isolated Ru adatom on Ru(0001) with in-surface Ag at a concentration of 1/4 ML / transition-state theory on r²SCAN+rVV10 with PBEsol's prefactor (remark: not checked against measurements; the slab's magnetism may be an artefact; the added element's arrangement is assumed; the prefactor is assumed, and may be tenfold off) / site-exchange rate per path with a top-layer atom, 25 °C 1.4e-22 s⁻¹ / site-exchange rate per path with a top-layer atom, 100 °C 1.3e-15 s⁻¹ / site-exchange rate per path with a top-layer atom, 250 °C 1e-07 s⁻¹ / site-exchange rate per path with a top-layer atom, 400 °C 0.0026 s⁻¹
a single Mo adatom on Cu(100) with Co in a quarter of its top layer / transition-state theory on RPBE with PBEsol's prefactor (remark: not checked against measurements; functionals disagree on its spin; the added element's arrangement is assumed; the prefactor is assumed, and may be tenfold off) / site-exchange rate per path with a top-layer atom, 25 °C 190000 s⁻¹ / site-exchange rate per path with a top-layer atom, 100 °C 6.3e+06 s⁻¹ / site-exchange rate per path with a top-layer atom, 250 °C 3.3e+08 s⁻¹ / site-exchange rate per path with a top-layer atom, 400 °C 3e+09 s⁻¹